DFT results

- Rh4NiZn (010) (No. 12), 11.8 Å film: LDA (remark: doubtful: it includes the strain energy of another functional's geometry) γ_surf 3.20 J m-2
- BaRh2Zn (11-20) (No. 166), 11.1 Å film: HISS+SOC (remark: doubtful: it includes the strain energy of another functional's geometry) γ_surf 1.04 J m-2
- K2HgTe2 (110) (No. 12), 14.6 Å film: PET-OMat-S (machine-learned potential) γ_surf 0.17 J m-2
- Ag3ZnAl6 (P-3m1), (10-10) surface, 7.6 Å film: PBEsol γ_surf 0.88 J m-2
- WCo5 (10-10) (No. 189), 15.1 Å film: MACE-MPA-0 (machine-learned potential) γ_surf 2.94 J m-2
- SrIrRh2Ga4 (10-10) (No. 166), 4.8 Å film: BLYP (remark: doubtful: it includes the strain energy of another functional's geometry) γ_surf 0.90 J m-2
- RhCu5 (010) (No. 12), 3.6 Å film: PET-OMat-S (machine-learned potential) γ_surf 1.71 J m-2
- CoSn4 (110) (No. 68), 5.4 Å film: PET-OMat-S (machine-learned potential) γ_surf 0.37 J m-2
- Ta5Mo (Cmmm), (010) surface, 20.8 Å film: HISS (remark: doubtful: it includes the strain energy of another functional's geometry) γ_surf 2.97 J m-2
- IrGe2 (Fm-3m), (110) surface, 8.4 Å film: PET-OMAD-S (machine-learned potential) γ_surf 1.11 J m-2
- Cr5Al (P4/mmm), (101) surface, 10.9 Å film: BLYP (remark: doubtful: it includes the strain energy of another functional's geometry) γ_surf 2.93 J m-2
- Ag2SbTe2Se (110) (No. 36), 12.4 Å film: TM (remark: doubtful: it includes the strain energy of another functional's geometry) γ_surf 0.23 J m-2
- Pd8Cu (110) (No. 139), 17.3 Å film: LDA (remark: doubtful: it includes the strain energy of another functional's geometry) γ_surf 2.20 J m-2
- dicobalt triselenide (0001) (No. 167), 7.7 Å film: MS-PBEl (remark: doubtful: it includes the strain energy of another functional's geometry) γ_surf 0.15 J m-2
- magnesium hafnate (10-11) (No. 148), 8.7 Å film: SevenNet-l3i5 (machine-learned potential) γ_surf 1.40 J m-2
- Ag5Al (11-20) (No. 164), 8.7 Å film: r2SCAN γ_surf 1.07 J m-2
- AgCu6 (Immm), (110) surface, 6.3 Å film: r2SCAN+SOC (remark: doubtful: it includes the strain energy of another functional's geometry) γ_surf 1.39 J m-2
- BaIn2Ir4Sn4 (100) (No. 121), 10.6 Å film: MACE-MPA-0 (machine-learned potential) γ_surf 1.15 J m-2
- ordered Hf0.2Zr0.8C (110) (No. 139), 7.0 Å film: SG4 (remark: doubtful: it includes the strain energy of another functional's geometry) γ_surf 1.92 J m-2
- Ta3Mo2Fe (110) (No. 123), 4.5 Å film: PBEsol γ_surf 2.86 J m-2
- La5As4Bi (11-20) (No. 166), 8.7 Å film: PET-OMat-S (machine-learned potential) γ_surf 0.93 J m-2
- IrPdGe (100) (No. 129), 5.8 Å film: WC (remark: doubtful: it includes the strain energy of another functional's geometry) γ_surf 1.68 J m-2
- ZrNbCGe (P-3m1), (11-20) surface, 8.1 Å film: r2SCAN+rVV10 (remark: doubtful: it includes the strain energy of another functional's geometry) γ_surf 2.44 J m-2
- Fr2NbSeBr5 (I4mm), (100) surface, 7.6 Å film: PET-MAD-S 1.6+D3(BJ) (machine-learned potential) γ_surf 0.26 J m-2
- PdSn (11-20) (No. 194), 6.1 Å film: r2SCAN+SOC (remark: doubtful: it includes the strain energy of another functional's geometry) γ_surf 1.02 J m-2
- InGa3Al2N6 (10-10) (No. 157), 4.8 Å film: r2SCAN γ_surf 2.23 J m-2
- NbVSi (Pnma), (001) surface, 7.9 Å film: PBEsol γ_surf 3.02 J m-2
- Ca2LaRh (110) (No. 63), 3.7 Å film: PBEsol γ_surf 0.83 J m-2
- Mg4Pt2Ga3 (100) (No. 12), 13.6 Å film: MACE-MPA-0 (machine-learned potential) γ_surf 0.78 J m-2
- LaYAgZn (F-43m), (110) surface, 15.5 Å film: r2SCAN γ_surf 0.93 J m-2
- CsCl-type LiTl (110), 12.1 Å film: rev-vdW-DF2 (remark: doubtful: it includes the strain energy of another functional's geometry) γ_surf 0.58 J m-2
- D022 VAl3 (I4/mmm), (100) surface, 5.6 Å film: LDA (remark: doubtful: it includes the strain energy of another functional's geometry) γ_surf 2.26 J m-2